Computed values

Formula & Symmetry & System & Functional & Theoretical band gap [eV] & experimental value \\
\hline
half-Heusler CoNbSb & - & - & PBEsol+DMFT & 0.00 & - \\
monoclinic LaGaZn & C2/m & fixed LaGaAl cell & SG4 & 0.00 & - \\
Hf2AlB6 & P6/mmm & - & HSE06 & 0.00 & - \\
orthorhombic Sc3N2S & Immm & - & HSE06 & 0.00 & - \\
rhombohedral Al4BAs5 & R3m & - & HSE06 & 1.15 & - \\
rhombohedral Sc2O3 & R-3 & - & HSE06 & 5.92 & Sc2O3 (Ia-3): band gap = 6.0 eV (approximate) \\
MgSiO3 post-perovskite & - & -1% uniaxial strain parallel to [010] & HSE06 & 7.12 & unstrained MgSiO3 (enstatite, Pbca): band gap = 8.8 eV (300 K, normal-incidence specular reflectance) \\
Ba3As2P4N8O6 & P-1 & - & r2SCAN & 4.30 & - \\
trigonal NaHf2N3 & P-3m1 & - & DD-r²SCANH & 3.25 & - \\
monoclinic Mo3WO12 & Cm & (001) biaxial strain, ε = -2.4% & HISS & 2.43 & - \\
monoclinic CsRb2Au3Br6 & C2/m & fixed CsK2Au3Br6 cell & B1WC & 4.51 & - \\
tetragonal CsAcF4 & P4/mmm & +1% uniaxial strain parallel to [001] & HSE06 & 7.98 & - \\